DFT results

| compound | space group | case | functional | remark | result |
|---|---|---|---|---|---|
| Ta2Pt2GeSi | Pmc21 | on the lattice of Ta2Ni2GeSi | r²SCAN+rVV10 | - | density of electronic states g(E) within roughly 0.4 eV on either side of the Fermi level 0.432 states/eV per atom |
| MoWCoNi2Si4 | C2 | C2 chemical order, 0% hetero-pairs | HSEsol+SOC | - | density of electronic states g(E) within roughly 0.4 eV on either side of the Fermi level 0.327 states/eV per atom |
| molybdenum silicide (MoSi2) | Pnma | - | DFT (LDA) | - | density of electronic states g(E) within roughly 0.4 eV on either side of the Fermi level 0.109 states/eV per atom |
| Ir8Ni3 | C2/m | - | MS-B86bl | - | density of electronic states g(E) within roughly 0.4 eV on either side of the Fermi level 1.165 states/eV per atom |
| Ta2Ir5RuAl4 intermetallic | I4/mmm | - | TM | - | density of electronic states g(E) within roughly 0.4 eV on either side of the Fermi level 0.388 states/eV per atom |
| C18H10Cl2P2O4 | P21/c | - | r²SCAN+D3(BJ) | - | density of electronic states g(E) within roughly 0.4 eV on either side of the Fermi level 0.073 states/eV per atom |
| Ba3Sc2Cr2As2O5 | I4/mmm | -3% equibiaxial strain in (100), other strain components zero | DFT-r2SCAN | - | density of electronic states g(E) within roughly 0.4 eV on either side of the Fermi level 0.256 states/eV per atom; highest spin moment of any atom 3.344 μ_B; ⟨σ∥⟩ (tension positive) -6.323 GPa |
| ordered WPbS2.5Se1.5 | P3m1 | under an applied pressure of 1.5 GPa | rev-vdW-DF2 | doubtful: this method may have relaxed the cell to another structure than the given one | density of electronic states g(E) within roughly 0.4 eV on either side of the Fermi level 0.540 states/eV per atom |
| Mn2Ir5Rh5 intermetallic | Pmmm | +1.5% [010]/[100] shear strain | DFT-PBEsol | - | density of electronic states g(E) within roughly 0.4 eV on either side of the Fermi level 1.034 states/eV per atom; DOS spin polarization near EF 22.38 %; highest spin moment of any atom 2.537 μ_B; strain energy per atom 2.253 meV/atom; shear stress τ 3.526 GPa |
| Mn4FeRu3Ni4Ga4 | P-43m | -0.75% uniaxial strain along [111] | DFT-PBEsol | - | density of electronic states g(E) within roughly 0.4 eV on either side of the Fermi level 0.693 states/eV per atom; DOS spin polarization near EF 48.96 %; highest spin moment of any atom 2.997 μ_B; strain energy per atom 0.714 meV/atom; uniaxial stress (tension positive) -2.513 GPa |
| Mn5Fe2Co7 | P4/mmm | - | DFT-PBEsol | - | density of electronic states g(E) within roughly 0.4 eV on either side of the Fermi level 0.822 states/eV per atom; DOS spin polarization near EF 43.58 %; modulus of rigidity (Hill average) 114.2 GPa; Hill Young's modulus EH 292.1 GPa; C11 327.1 GPa; C12 167.9 GPa |
| Co6GaAl5 intermetallic | Cmmm | - | WC | - | density of electronic states g(E) within roughly 0.4 eV on either side of the Fermi level 0.520 states/eV per atom |
| Ru13Sn3 | Pm-3m | - | OFR2 | - | density of electronic states g(E) within roughly 0.4 eV on either side of the Fermi level 1.278 states/eV per atom; DOS spin polarization near EF 4.34 %; highest spin moment of any atom 1.706 μ_B |
| Fe2Ir3 intermetallic | C2/m | 120° spiral magnetic order | WC | - | density of electronic states g(E) within roughly 0.4 eV on either side of the Fermi level 1.106 states/eV per atom; highest spin moment of any atom 2.263 μ_B; energy relative to the FM-initialized state -19.40 meV per Fe atom |
| Ta3VMn4Co8 intermetallic | Pm-3m | +1.5% (111) biaxial strain | DFT-PBEsol | - | density of electronic states g(E) within roughly 0.4 eV on either side of the Fermi level 0.768 states/eV per atom; DOS spin polarization near EF 24.65 %; highest spin moment of any atom 3.251 μ_B; strain energy per atom 6.913 meV/atom; ⟨σ∥⟩ (tension positive) 5.937 GPa |
| Ni3PdAu4Bi8 intermetallic | P-3m1 | - | SOGGA | - | density of electronic states g(E) within roughly 0.4 eV on either side of the Fermi level 0.487 states/eV per atom |
| Ti5Co6Cu | Immm | - | DFT-PBEsol | - | density of electronic states g(E) within roughly 0.4 eV on either side of the Fermi level 0.917 states/eV per atom |
| YZrTiNi9 | R3m | +1% biaxial strain in the (0001) plane | DFT-PBEsol | - | density of electronic states g(E) within roughly 0.4 eV on either side of the Fermi level 1.087 states/eV per atom; strain energy per atom 2.780 meV/atom; ⟨σ∥⟩ (tension positive) 3.320 GPa |
| tungsten titanium hafnium nitride (W2Ti3Hf2N7) | R3m | - | r²SCAN+rVV10 | - | density of electronic states g(E) within roughly 0.4 eV on either side of the Fermi level 0.423 states/eV per atom |
| Nb3Mn5Co3Zn | P3m1 | +1.5% uniaxial strain along [0001] | optB88-vdW | - | density of electronic states g(E) within roughly 0.4 eV on either side of the Fermi level 1.192 states/eV per atom; DOS spin polarization near EF -3.47 %; highest spin moment of any atom 0.693 μ_B |
| Ir3PtPd3Al | C2/c | on the lattice of Ni3PtPd3Al | BEEF-vdW | - | density of electronic states g(E) within roughly 0.4 eV on either side of the Fermi level 0.873 states/eV per atom |
| niobium molybdenum oxide (Nb2MoO6) | P-31m | P-31m chemical order, 33% hetero-pairs | r²SCAN-L | - | density of electronic states g(E) within roughly 0.4 eV on either side of the Fermi level 0.397 states/eV per atom |
| Cd5Al2 intermetallic | C2/c | - | DFT-r2SCAN | - | density of electronic states g(E) within roughly 0.4 eV on either side of the Fermi level 0.325 states/eV per atom |
| silver titanium tin sulfide (AgTiSnS4) | Imma | -2% uniaxial deformation along [001] | DFT-r2SCAN | - | density of electronic states g(E) within roughly 0.4 eV on either side of the Fermi level 0.309 states/eV per atom; strain energy per atom 1.413 meV/atom; uniaxial stress (tension positive) -1.028 GPa |
| Hf6Zn4InPb | I4/mmm | +2% biaxial strain in the (001) plane | DFT-HSE06 | - | density of electronic states g(E) within roughly 0.4 eV on either side of the Fermi level 0.571 states/eV per atom; ⟨σ∥⟩ (tension positive) 2.822 GPa |
| UPt2In intermetallic | I4/mmm | - | DFT-r2SCAN | - | density of electronic states g(E) within roughly 0.4 eV on either side of the Fermi level 0.900 states/eV per atom; highest spin moment of any atom 2.196 μ_B |
| GeSi4C2 | R3m | +0.5% biaxial strain in the (0001) plane | DFT-r2SCAN | - | density of electronic states g(E) within roughly 0.4 eV on either side of the Fermi level 0.151 states/eV per atom; strain energy per atom 0.475 meV/atom; ⟨σ∥⟩ (tension positive) 0.994 GPa |
| C10H8Cl2AgI2N2 | P-1 | -2.4% (001) biaxial strain | r²SCAN+D3(BJ) | - | density of electronic states g(E) within roughly 0.4 eV on either side of the Fermi level 0.110 states/eV per atom; strain energy per atom 1.270 meV/atom; ⟨σ∥⟩ (tension positive) -0.697 GPa |
| Au12Pb3Sb | Fmm2 | - | DFT-PBEsol | - | density of electronic states g(E) within roughly 0.4 eV on either side of the Fermi level 0.302 states/eV per atom |
| Pt3ZrTeSe7 | P3m1 | under an applied pressure of 1 GPa | DFT (LDA) | - | density of electronic states g(E) within roughly 0.4 eV on either side of the Fermi level 0.307 states/eV per atom |
| TiSn3S4Te4 | C2 | +1.5% equibiaxial strain in (100), other strain components zero | OFR2 | - | density of electronic states g(E) within roughly 0.4 eV on either side of the Fermi level 0.406 states/eV per atom |
| ScWO4 | I41/a | - | DFT-r2SCAN | doubtful: the average over energy may be far from the value at the Fermi level itself, and can even change the other way | density of electronic states g(E) within roughly 0.4 eV on either side of the Fermi level 0.487 states/eV per atom |